{"formula": "Mo (110), bare", "case": "reaction OctSH → C8H17S* + H* (by C-H scission; OctSH = 1-octanethiol), simulation cell cross-section 1.54 nm²", "xc": "r2SCAN+rVV10", "q_Bader of the reacting Mo atom at the transition state [e]": 0.21, "q_Bader of the reacting C atom at the transition state [e]": -0.26, "q_Bader of the reacting H atom at the transition state [e]": -0.11}
{"formula": "amorphous SiO2 surface with an OH density of 4.1 nm⁻²", "case": "reaction O-H* + MoCl5 → O-MoCl4* + HCl at a full inhibitor layer of benzotriazole (bound by benzotriazole + OH* → C6H4N3* + H2O; 2.1 per nm²), less one molecule per cell,, simulation cell cross-section 1.45 nm²", "xc": "r2SCAN+rVV10", "remark": "one patch of a glass that a learned potential made; the reference layer relaxed to a lower form; the slab has a lower form", "q_Bader of the reacting Mo atom at the transition state [e]": 2.20, "q_Bader of the reacting Cl atom at the transition state [e]": -0.49}
{"formula": "Pt (111), bare", "case": "reaction MoO2Cl2 → MoO2Cl* + Cl* at a full inhibitor layer of ethanol (bound by EtOH → C2H5O* + ½ H2; 4.2 per nm²), simulation cell cross-section 1.67 nm²", "xc": "r2SCAN+rVV10", "remark": "the inhibitors move aside, over an unknown barrier; the reference layer relaxed to a lower form", "q_Bader of the reacting Mo atom at the transition state [e]": 2.19, "q_Bader of the reacting Cl atom at the transition state [e]": -0.46}
{"formula": "W (110), bare", "case": "reaction MoCl5 → MoCl4* + Cl* at a full inhibitor layer of 1,3-dimethylimidazol-2-ylidene (bound by IMe → C5H7N2* + ½ H2; 3.4 per nm²), simulation cell cross-section 1.48 nm²", "xc": "r2SCAN+rVV10", "remark": "an unconfirmed saddle; the inhibitors move aside, over an unknown barrier", "q_Bader of the reacting Mo atom at the transition state [e]": 0.96, "q_Bader of the reacting Cl atom at the transition state [e]": -0.67}
{"formula": "amorphous MoO3 with 4.1 OH per nm² (a model of molybdenum's native oxide), carrying the product of O-H* + MoO2Cl2 → O-MoO2Cl* + HCl", "case": "reaction MoO2Cl* + H2 → MoHOCl(OH)*, simulation cell cross-section 1.46 nm²", "xc": "r2SCAN+rVV10", "remark": "one patch of a glass that a learned potential made; the precursor's own reaction is doubtful", "q_Bader of the reacting Mo atom at the transition state [e]": 2.57, "q_Bader of the reacting O atom at the transition state [e]": -0.87}